Computed values

the aqueous cleavage of the Al-P bond of Al(OH)2(H2O)-PH2 (a cluster model of AlP) by acid hydrolysis with H3O⁺, 3 further explicit waters, etchant at 1 mol/L, hydrolysis; DLPNO-CCSD(T)/CBS//B3LYP-D4 plus ωB97M-V/SMD solvation (remark: this method missed its lab check; the change with temperature is unreliable; the metal has fewer neighbors than in many solids, so may react far more easily than its film; the metal may hold too few waters; ωB97M-V's barriers on metals are below measured ones); log₁₀(k_TST/s⁻¹) per bond (80 °C, [etchant] = 1 M) 5.8; log₁₀(k_TST/s⁻¹) per bond (160 °C, [etchant] = 1 M) 5.1
Ga vacancy near the interface of an Al2SiO5 layer on a GaN(0001) substrate, GaN (000-1) N-face against Al2SiO5, interface 2, 1.5 Å into GaN, site bonded to 4 N; HSE06 hybrid DFT (remark: one site in one model; a metastable level; the defect moves or rebonds away from this site; this method missed its lab check); thermodynamic charge-state transition energy (+2/-1) from the valence band top of GaN 1.86 eV; thermodynamic charge-state transition energy (+1/0) from the valence band top of GaN 2.29 eV; CTL (+1/0) depth below the GaN CBM 0.92 eV; defect level (+1/0) above EV of a-Al2SiO5 3.24 eV; CTL (+1/0) depth below the a-Al2SiO5 CBM 2.48 eV
BCl3 on the SrO-terminated, hydroxylated tetragonal SrTiO3(001) surface (3.3 nm⁻² OH bridging two Sr atoms, 3.3 nm⁻² lattice OH), 0.83 intact molecules per nm²; ωB97M-V//r2SCAN+rVV10 (remark: not checked against measurements; the real surface's reconstruction is left out; the surface is metastable, as it has a lower form; at best metastable, as a reacted form is lower in r2SCAN+rVV10; a bond of the surface opens); energy of adsorption, negative when adsorption is favorable -3.32 eV
H_i in a-In-Sn-Zn-O (In:Sn:Zn = 1:1:1), site-averaged, Fermi level at the conduction band minimum (n-type limit), ½H2 reference; r2SCAN meta-GGA (remark: a learned potential made the glass; not checked against measurements); formation energy at charge +1 -1.17 eV; defect formation energy for q = -1, with only the hydride counted at q = -1 1.58 eV